## anatase TiO2 (I41/amd) with H on 3.12% of the O sites (1.8×10²¹ cm⁻³), periodic array of neutral dopants, at the undoped r2SCAN lattice, no spin-orbit coupling
TASK on r2SCAN geometries results
remark: not checked against measurements
carrier group velocity at the Fermi surface divided by that of the pristine host band, corrected for the array's zone folding: 0.87
Bloch character of the unfolded band at the Fermi energy: 94 %
fraction of the band's weight on hydrogen at the Fermi surface: 0.0 %
host band weight on the substitution site before doping (at the Fermi surface): 0.1 %

## H_O-doped MgZnO2 (Pmc21) at 3.12% site fraction, 1.3×10²¹ H/cm³, ordered alloy, periodic array of neutral dopants, site beside 2 Mg and 2 Zn, at the undoped r2SCAN lattice, site symmetry m, no spin-orbit coupling
HSE06 on r2SCAN geometries results
remark: not checked against measurements; another form is close in energy, and other methods may prefer it
carrier group velocity at the Fermi surface divided by that of the pristine host band, corrected for the array's zone folding: 0.82
Bloch character of the unfolded band at the Fermi energy: 78 %
fraction of the band's weight on hydrogen at the Fermi surface: 0.9 %
host band weight on the substitution site before doping (at the Fermi surface): 2.0 %

## α-Ga2O3 (R-3c) with Al on 1.56% of the Ga sites (6.5×10²⁰ cm⁻³), periodic array of neutral dopants, at the undoped r2SCAN lattice, no spin-orbit coupling
LAK on r2SCAN geometries results
remark: not checked against measurements
conduction electron group velocity as a fraction of the undoped band's at the filling level for one electron per dopant atom, corrected for folding by the dopant superlattice: 1
retained spectral weight (unfolded conduction band, at the level for 1 electron/dopant): 100 %
Al character of the conduction band at the Fermi level corresponding to one electron per dopant: 0.2 %
percentage contribution of the replaced atom to the undoped conduction band, at the level it would fill to if each dopant gave one electron: 0.9 %

## BAs (space group F-43m) doped with Ge to 2.3×10²¹ cm⁻³ (6.25% substitution of B), periodic array of neutral dopants, at the undoped r2SCAN lattice, no spin-orbit coupling
HSE06 on r2SCAN geometries results
remark: not checked against measurements
carrier group velocity at the Fermi surface divided by that of the pristine host band, corrected for the array's zone folding: 1.02
Bloch character of the unfolded band at the Fermi energy: 88 %
fraction of the band's weight on germanium at the Fermi surface: 9.9 %
host band weight on the substitution site before doping (at the Fermi surface): 2.8 %

## As-doped γ-InSe (space group R3m), 2% As on the Se sublattice, 3.4×10²⁰ cm⁻³, bulk layered crystal, periodic array of neutral dopants, site beside 3 In (in its layer's lower half, along z), at the undoped r2SCAN+rVV10 lattice, site symmetry 3m, no spin-orbit coupling
LAK on r2SCAN+rVV10 geometries results
remark: not checked against measurements; another form is close in energy, and other methods may prefer it; the mass is rough, as the band is strongly mixed
carrier group velocity at the Fermi surface divided by that of the pristine host band, corrected for the array's zone folding: 0.97

## Mo-doped rutile GeO2 (P42/mnm) with 6.25% of the Ge sites substituted (2.2×10²¹ cm⁻³), periodic array of neutral dopants, at the undoped r2SCAN lattice, no spin-orbit coupling
TASK on r2SCAN geometries results
remark: not checked against measurements
conduction electron group velocity as a fraction of the undoped band's at the filling level for one electron per dopant atom, corrected for folding by the dopant superlattice: 1
retained spectral weight (unfolded conduction band, at the level for 1 electron/dopant): 88 %
Mo character of the conduction band at the Fermi level corresponding to one electron per dopant: 2.8 %
percentage contribution of the replaced atom to the undoped conduction band, at the level it would fill to if each dopant gave one electron: 3.5 %

## cubic SiC (3C, F-43m) with 3.12% of the carbon atoms replaced by zinc (1.5×10²¹ cm⁻³), periodic array of neutral dopants, at the undoped r2SCAN lattice, no spin-orbit coupling
LAK on r2SCAN geometries results
remark: not checked against measurements
band velocity relative to the undoped band's, corrected for the dopant array's band folding, valence band, at the level one hole per dopant would reach: 0.91
spectral weight kept by the valence band after unfolding, at the nominal E_F for one hole per dopant: 72 %
Zn contribution to the valence band at the one-hole-per-dopant level: 0.9 %
valence-band character on the replaced host atom in the undoped crystal at the one-hole-per-dopant Fermi level: 2.3 %

## CdS:Cl (wurtzite, P6₃mc) with Cl replacing 2.78% of the S atoms (5.5×10²⁰ cm⁻³), periodic array of neutral dopants, at the undoped r2SCAN+rVV10 lattice, no spin-orbit coupling
HSE06 on r2SCAN geometries results
remark: not checked against measurements
carrier group velocity at the Fermi surface divided by that of the pristine host band, corrected for the array's zone folding: 1
Bloch character of the unfolded band at the Fermi energy: 98 %
fraction of the band's weight on chlorine at the Fermi surface: 1.4 %
host band weight on the substitution site before doping (at the Fermi surface): 1.5 %